DFT results

tetragonal HfTiCN (#123), +2.25% biaxial strain in the (001) plane, other dimensions held by MACE-MPA-0 (machine-learned potential) -> energy relative to the unstrained cell 23.01 meV/atom, mean in-plane stress, positive in tension 14.03 GPa
trigonal HgCdS₂ (#156), +2.4% biaxial strain in the (10-10) plane by r²SCAN -> energy relative to the unstrained cell 6.695 meV/atom, mean in-plane stress, positive in tension 1.817 GPa
orthorhombic WTaAs₂ (#25), -1.5% uniaxial strain along [001], other dimensions held by PET-OMAD-S (machine-learned potential) -> energy relative to the unstrained cell 2.955 meV/atom, uniaxial stress, positive in tension -3.919 GPa
rhombohedral BiCsF₄ (#166), +0.75% shear strain between [0001] and [1-100] by PBEsol -> energy relative to the unstrained cell 0.073 meV/atom, shear stress 0.142 GPa
orthorhombic Ni₉Fe₂Mn (#65), +3% biaxial strain in the (100) plane by PET-OMat-S (machine-learned potential) -> energy relative to the unstrained cell 22.05 meV/atom, mean in-plane stress, positive in tension 10.16 GPa
MgCdZnO3 (Imm2), -1.5% uniaxial strain along [100] by MACE-MPA-0 (machine-learned potential) -> energy relative to the unstrained cell 0.960 meV/atom, uniaxial stress, positive in tension -1.502 GPa
trigonal NbTaSSe₃ (#156), +3% biaxial strain in the (0001) plane by PBE+D3(BJ) -> energy relative to the unstrained cell 22.71 meV/atom, mean in-plane stress, positive in tension 5.903 GPa
GeS2, sheet, +1.5% uniaxial strain in its plane, at right angles to a shortest lattice vector by MACE-MPA-0 (machine-learned potential) -> energy relative to the unstrained cell 1.619 meV/atom, uniaxial stress, positive in tension 0.821 N/m
1T-SnSe2 (P-3m1), -3% biaxial strain in the (0001) plane by PBE+D3(BJ) -> energy relative to the unstrained cell 17.84 meV/atom, mean in-plane stress, positive in tension -3.912 GPa
monoclinic Mo₄SSeTe₆ (#6), +0.5% uniaxial strain along [010] by MACE-MPA-0+D3(BJ) (machine-learned potential) -> energy relative to the unstrained cell 0.166 meV/atom, uniaxial stress, positive in tension 0.456 GPa
monoclinic Sc₄YN₅ (#12), +2% biaxial strain in the (001) plane, other dimensions held by PET-OMat-S (machine-learned potential) -> energy relative to the unstrained cell 12.92 meV/atom, mean in-plane stress, positive in tension 8.116 GPa
monoclinic GaInCu₂O₄ (#10), -2% uniaxial strain along [100] by LDA -> energy relative to the unstrained cell 2.796 meV/atom, uniaxial stress, positive in tension -3.567 GPa
Fe2Ga3Al3 (P2/m), +1% biaxial strain in the (001) plane by PET-OMat-S (machine-learned potential) -> energy relative to the unstrained cell 1.854 meV/atom, mean in-plane stress, positive in tension 1.849 GPa
CuPt-ordered AlInP₂ (#160), -4.5% biaxial strain in the (0001) plane by TPSS -> energy relative to the unstrained cell 49.55 meV/atom, mean in-plane stress, positive in tension -7.825 GPa
hexagonal SnCdCu₂ (#187), +1.2% biaxial strain in the (11-20) plane by PET-OMat-S (machine-learned potential) -> energy relative to the unstrained cell 0.784 meV/atom, mean in-plane stress, positive in tension 0.471 GPa
tetragonal ZnAgPt₆ (#123), +0.5% uniaxial strain along [100] by PET-OMAD-S (machine-learned potential) -> energy relative to the unstrained cell 0.134 meV/atom, uniaxial stress, positive in tension 0.574 GPa
orthorhombic AlIn₂As₂Sb (#44), -2.4% biaxial strain in the (010) plane by PET-OMat-S (machine-learned potential) -> energy relative to the unstrained cell 10.62 meV/atom, mean in-plane stress, positive in tension -2.397 GPa
rhombohedral Ba₂PCl (#166), +4.5% uniaxial strain along [1-100], other dimensions held by LDA -> energy relative to the unstrained cell 12.50 meV/atom, uniaxial stress, positive in tension 2.726 GPa
Mg2SSe (P-4m2), +3.6% biaxial strain in the (001) plane by PBE -> energy relative to the unstrained cell 8.439 meV/atom, mean in-plane stress, positive in tension 1.450 GPa
monoclinic MgSnSiGeN₄ (#8), +2% biaxial strain in the (001) plane by PBEsol -> energy relative to the unstrained cell 7.661 meV/atom, mean in-plane stress, positive in tension 4.911 GPa
SnO, ultrathin sheet, +1% biaxial strain in its plane by LDA -> energy relative to the unstrained cell 0.736 meV/atom, mean in-plane stress, positive in tension 0.488 N/m
trigonal HgCd₃S₃Se (#156), +1.2% shear strain between [1-100] and [11-20] by Stillinger-Weber (force field) -> energy relative to the unstrained cell 0.412 meV/atom, shear stress 0.413 GPa
GeBi2S2Te2, sheet, +0.8% uniaxial strain in its plane, at right angles to a shortest lattice vector by PBEsol -> energy relative to the unstrained cell 0.306 meV/atom, uniaxial stress, positive in tension 0.596 N/m
Na3LiS4 (P-3m1), +1.2% biaxial strain in the (0001) plane by SevenNet-l3i5+D3(BJ) (machine-learned potential) -> energy relative to the unstrained cell 1.235 meV/atom, mean in-plane stress, positive in tension 0.822 GPa